clean (0001) surface of hexagonal La2O3, surface O atom (bonded to 2 La, and to Hf of the adsorbate; 1.1 Å above the adsorbate-free surface's top heavy atom) beside the adsorbed product of the step Hf(NMe2)4 → Hf(NMe2)3* + NMe2*, at a coverage of 0.83/nm²
functional: HSE06 ΔSCF on r²SCAN+rVV10 geometries
remark: its lab check passed, but had no case like this; the product may have lower forms; a little less sure, as it converged slowly
oxygen 1s ionisation energy referred to the adsorbate-free surface's vacuum level after calibration against a single measured line: 533.28 eV

hydrogenated a-SiC containing 42 atom % H (Si40C44H60 supercell), reaction Si-CH3 + H2O → Si-OH + CH4 of one molecule with one Si-CH3 bond, at one 1.88 Å bond picked as typical, with the attacked Si bonded to 4 C, and the leaving C to 3 H and 1 Si at angles of 106°, 108° and 120° to the bond, before the molecule comes
functional: r²SCAN+rVV10
remark: the glass is a bond-switching model
net atomic charge on the attacked Si (Bader): 2.78 e
AIM charge on the departing carbon atom: -0.73 e

gas-phase dissociative ionization e⁻ + ZnMe(NC4H8) → Zn(NC4H8)⁺ + CH3 + 2 e⁻, ligand: pyrrolidino
functional: r²SCAN-D4//ωB97X-D3(BJ)
remark: not checked against measurements
minimum energy thermochemically required for the reaction at 0 K: 9.89 eV

methyl-functionalized amorphous SiO2 (model of SiOCH) with 2.8 Si-CH3/nm² and 1.4 OH/nm², reaction O-H* + Ru(EtCp)(dmpd) → O-Ru(EtCp)* + Hdmpd (Ru(EtCp)(dmpd) = (2,4-dimethylpentadienyl)(ethylcyclopentadienyl)ruthenium) at a full inhibitor layer of (dimethylamino)trimethylsilane (bound by SiMe3(NMe2) + H* → SiC3H9* + C2H7N; 0.7 per nm²), surface cell area 1.45 nm²
functional: r²SCAN+rVV10
remark: one patch of a glass that a learned potential made; the slab may have a lower form
reacting H-C distance at the transition state: 1.44 Å
reacting Ru-O distance at the transition state: 2.18 Å
reacting O-H distance at the transition state: 1.18 Å
shortest reacting Ru–C bond distance in the transition-state structure, of 5: 2.13 Å
longest of 5 reacting Ru–C distances in the TS geometry: 3.50 Å

reaction TeF2(g) + e⁻ → TeF⁺(g) + F⁻(g) + e⁻
functional: PBE0-D3(BJ)//ωB97X-D3(BJ)
remark: not checked against measurements
minimum energy thermochemically required for the reaction at 0 K: 9.48 eV

a-Ta2O5 slab with 4.7 surface OH per nm², reaction [C2H5O]* + Hf(NMe2)4 → NMe2* + [C2H5O]Hf(NMe2)3 (Hf(NMe2)4 = tetrakis(dimethylamido)hafnium) at a full inhibitor layer of ethanol (bound by EtOH + OH* → C2H5O* + H2O; 4.7 per nm²), surface cell area 1.27 nm²
functional: optB88-vdW//r²SCAN+rVV10
remark: not checked against measurements; in the adsorbed product the ligand only bridges to the surface; one patch of a glass that a learned potential made; the slab has a lower form
reaction energy to the adsorbed products, relative to the separated reactants: -1.47 eV

unsupported 5-cation-layer ZrO2 (211) slab cleaved from the antipolar Pbca phase, indexed with a = 10.1 Å, b = 5.3 Å, c = 5.1 Å, no adsorbates
functional: one-shot HSE06 on r²SCAN+rVV10 orbitals and geometries
remark: not checked against measurements; the k-mesh can miss a band edge
mean electron affinity χ of the two faces, referenced to the bulk conduction band minimum: 2.62 eV

amorphous InGaZnO4, O atom (bonded to 2 Ga and 2 Zn; 3.59 Å from the defect) at interstitial H (charge -1; as a hydroxyl; nearest metals Zn at 2.3 Å, Ga at 2.5 Å, Zn at 2.8 Å, Ga at 2.9 Å and Ga at 3.2 Å)
functional: r²SCAN
remark: not checked against measurements; a learned potential made the glass; it may ionize in a larger cell; metals trap two of the electrons, and in HSE06 such forms are almost never as stable as charge +1; includes a lasting rearrangement of the glass; without the cell's charged background, about 0.2 eV higher per unit of positive charge; with the core hole its sign may differ
initial-state O 1s core-level binding energy shift relative to the O average in the defect-free film: 1.08 eV
ΔE_B(O 1s, initial state) with respect to the same site in the defect-free cell: 0.49 eV

polar orthorhombic (Pca21) Hf0.5Zr0.5O2 with La on 12.5% of the cation sites and compensating vacancies on 3.12% of the O sites, fully relaxed Hf14Zr14La4O62 supercell, one special quasi-random structure
functional: r²SCAN+rVV10
volume/cation: 34.87 Å3
mean polar off-site displacement of the anion sublattice from fluorite: 0.223 Å

a-HfO2 slab with 6.7 surface OH per nm², reaction PH3 → PH2* + H*, surface cell area 1.19 nm²
functional: optB88-vdW//r²SCAN+rVV10
remark: r2SCAN+rVV10 missed its lab check on barriers; a lower path may exist; one patch of a glass that a learned potential made; other bonds change too
energy barrier with respect to the adsorbed state: 2.02 eV
E_TS relative to the separated reactants: 1.42 eV

α-AlF3(01-12) at its fivefold-coordinated site, reaction Al(HCOO)2* + F* + HCOOH(g) → Al(HCOO)3* + HF(g) at a top Al atom (originally bonded to 5 F), 1.92 nm² supercell
functional: rev-vdW-DF2//r²SCAN+rVV10
remark: not checked against measurements; a state may be metastable
ΔE_rxn for the ligand-uptake step: 1.21 eV

polar orthorhombic (Pca21) HfO2 with La on 6.25% of the cation sites and compensating vacancies on 1.56% of the O sites, (111) film at -3% biaxial strain, one quasi-random Hf30La2O63 cell
functional: r²SCAN+rVV10
remark: not checked against measurements
one third of the trace of the static dielectric tensor at fixed strain: 21.6
ε_⊥ (static, normal to the film plane, fixed strain): 24.1
ε_∞ (mean): 4.72
static dielectric constant for E ∥ a (long axis), clamped cell: 19.0
clamped static relative permittivity along b: 21.9
static dielectric constant along the polar c axis at fixed strain: 24.0

strontium germanide (SrGe2) (P-3m1)
functional: RPBE + Boltzmann transport with electron-phonon scattering
remark: the same calculation in r2SCAN missed its lab check
phonon-limited electrical resistivity along a at 295 K: 57.4 uOhm cm
c-axis phonon-limited resistivity at 295 K: 149 uOhm cm
phonon-limited ρ (295 K, from direction-averaged σ): 72.2 uOhm cm
phonon-limited electron mean free path at 295 K, calculated as ρλ divided by the phonon-limited resistivity: 12.1 nm

bare Co(0001), C atom (in C8H10O2Ru; bonded to 2 H, C and Ru; one of 2 alike) of the adsorbed product of the step Ru(dmbd)(CO)3 → Ru(dmbd)(CO)2* + CO* (dmbd = 2,3-dimethylbutadiene), coverage 1.19 per nm²
functional: PBEsol ΔSCF on r²SCAN+rVV10 geometries
remark: not checked against measurements; the product may have lower forms
core-level C 1s binding-energy shift (relative to C bonded to 2 H, C and Ru in gaseous Ru(dmbd)(CO)3, after adding the adsorbate-free surface's work function): -1.32 eV

gas-phase reaction CH3C(O)OH + Si(OH)(OSiH3)3 → H2O + Si(OSiH3)3(OC(O)(CH3)), second reactant: a molecular model of a lone silanol; surface modeled: silica
functional: ωB97M-V//ωB97X-D3(BJ)
remark: not checked against measurements
enthalpic barrier at 298 K from infinitely separated reactants along the singlet reaction path: 21.9 kJ/mol

clean Ir(111), surface Ir atom (bonded to 9 Ir, and to C of the adsorbate; 0.2 Å above the adsorbate-free surface's top heavy atom; one of 2 alike) beside the adsorbed product of the step ZnEt* → Zn* + Et* (earlier: ZnEt2 dissociates at its bond to Et), at a coverage of 0.98/nm²
functional: r²SCAN+rVV10
remark: the product may have lower forms
d_min(Ir–Ir): 2.70 Å
length of the longest iridium–iridium bond: 2.79 Å
surface–adsorbate Ir–C bond length: 2.12 Å

Ga vacancy near the interface of Al2O3 on GaN(0001), 3.4 Å into GaN from interface 1, Ga-face GaN (0001) / Al2O3, 4-fold N coordination
functional: HSE06
remark: one site in one model; the defect moves or rebonds away from this site; includes a wider rearrangement of the stack; not converged with the cell's size; this method missed its lab check
optical (vertical) defect level for charge +3 → +2, referenced to the valence band edge of GaN: 2.20 eV
Franck-Condon relaxation energy in charge state +2 after the vertical transition from +3: 0.84 eV
optical (vertical) defect level for charge +2 → +3, referenced to the valence band edge of GaN: 0.50 eV
Franck-Condon relaxation energy in charge state +3 after the vertical transition from +2: 0.86 eV
ΔQ (+3/+2): 1.8 amu^½ Å

W (Im-3m), free-standing 0.45 nm thick (110) film, 2 atomic layers
functional: PBEsol on rescaled r²SCAN geometries
remark: not checked against measurements
energy per atom relative to the bulk crystal at 0 K: 1.505 eV/atom
(E − E_bulk)/A at 0 K (A the nominal surface area): 3.42 J m-2

BN (F-43m), Mg_B at the (111) intrinsic stacking fault, net charge -1 e
functional: PBEsol on r²SCAN geometries
remark: not checked against measurements
dopant segregation energy at the site closest to the fault plane, taken from the side of the polar fault with the lower dopant energy, negative values meaning segregation is favored: -0.453 eV

amorphous oxide of Ga and Zn in the atomic ratio 1:2, O atom (bonded to 4 Zn; 3.96 Å from the defect) at interstitial H (charge -1; as a hydroxyl; nearest metals Zn at 2.5 Å, Zn at 2.7 Å, Zn at 2.8 Å, Ga at 2.9 Å and Ga at 3.0 Å)
functional: HSE06 on r²SCAN geometries
remark: such values missed their lab check; a learned potential made the glass; it may ionize in a larger cell; metals trap two of the electrons, and in HSE06 such forms are almost never as stable as charge +1
¹⁷O quadrupole coupling C_Q (eQV_zz/h): 2.99 MHz

gas-phase dissociative ionization e⁻ + BCl2(NMe3) → BCl2 + NMe3⁺ + 2 e⁻
functional: CCSD(T)//ωB97X-D3(BJ)
remark: not checked against measurements
minimum energy thermochemically required for the reaction at 0 K: 9.34 eV

zinc-blende SiGe (F-43m), B on Si's site next to a vacancy of Ge, an ordered alloy, net spin 1 μB at charge 0 and 0 μB at charge -1
functional: HISS
remark: the same atoms are lower as another defect; the spin is unsure; other motions may carry the capture; the carrier moves to other atoms on the way, and a lower barrier may exist; such barriers missed their lab check, and real ones can be far lower
ΔE_b for h⁺ capture (Marcus), initial charge state -1: 0.13 eV

gaseous GaOF, name: fluorooxogallium
functional: ωB97X-D3(BJ)
zero-point energy correction: 0.129 eV

gas-phase dissociative ionization e⁻ + nBuNH2 → CH3CH2CH2CHNH2⁺ + H + 2 e⁻, parent molecule: butylamine
functional: CCSD(T)//ωB97X-D3(BJ)
minimum energy thermochemically required for the reaction at 0 K: 9.41 eV

gas-phase dissociative electron attachment e⁻ + 1-C4H8 → allyl⁻ + CH3, parent molecule: 1-butene, allyl: allyl radical
functional: PBE0-D3(BJ)//ωB97X-D3(BJ)
remark: not checked against measurements
minimum energy thermochemically required for the reaction at 0 K: 2.64 eV

surface reaction CHCHCH_ads → C2H2_ads + CH_ads at the Al/Ni-terminated (110) surface of NiAl
functional: r²SCAN+rVV10//rev-vdW-DF2
remark: the same calculation in rev-vdW-DF2 missed its lab check
E_a from the adsorbed reactant: 0.92 eV

decomposition of surface-bound SiSiSi to surface-bound Si2 and silicon adatom on Ru(10-15)
functional: r²SCAN+rVV10//rev-vdW-DF2
remark: the same calculation in rev-vdW-DF2 missed its lab check; an adsorbate's atoms are at most weakly bonded to each other; the barrier may be too low, as DFT didn't follow the whole path
E_a from the adsorbed reactant: 1.05 eV

brookite TiO2 with 4 Al for Ti and 2 O vacancies in 8 formula units, lowest arrangement found, stress-free, space group Pc
functional: r²SCAN+rVV10
remark: not checked against measurements; the brookite cell is partly reconstructed; the brookite cell's phonons weren't tested
average length of the bonds to titanium: 1.889 Å
effective co-ordination number of titanium: 4.6
average length of the bonds to aluminum: 1.824 Å
effective co-ordination number of aluminum: 4.8

the gas-phase dissociation HfCpF2 → HfF2 + Cp
functional: ωB97M-V//ωB97X-D3(BJ)
remark: not checked against measurements; the spin-orbit correction may lower a closed shell slightly too much
dissociation energy at 0 K: 4.25 eV

NH3 on pristine cubic (bixbyite) Y2O3(111), adsorbed without dissociation, 0.52/nm²
functional: r²SCAN+rVV10
shortest adsorbate–surface N–Y distance: 2.56 Å
shortest donor-H-to-acceptor distance in N-H···O hydrogen bonds from the adsorbate: 2.05 Å
largest-magnitude change in N-H bond length on adsorption (signed): 0.015 Å

gas-phase silylation Ti(N(CH3)2)3Cp + Si2H6 → Ti(N(CH3)2)2(SiH3)Cp + SiH3N(CH3)2
functional: PBE0-D3(BJ)//ωB97X-D3(BJ)
remark: not checked against measurements
ΔH_rxn at 298 K: 9.4 kJ/mol

ferroelectric t-PbTiO3(001) (P4mm) between (001)-oriented platinum plates with no voltage across them, 13 cation planes thick, ending in PbO, fcc Pt strained to fit the film, abrupt single-domain model
functional: LDA on r²SCAN+rVV10 geometries
remark: the same calculation in r2SCAN+rVV10 missed its lab check; includes any change in the interface's bonding
ΔΦ_B for electrons (P away from electrode − P toward electrode): 0.34 eV